Computed values

Q: What does a calculation of effective masses (r²SCAN on HSE06's structure, without spin-orbit coupling) give for PbMg4Zn14Sn3Te2O32 (space group C2)?
A: The abs(Ev↑ − Ev↓) is 0.00 eV.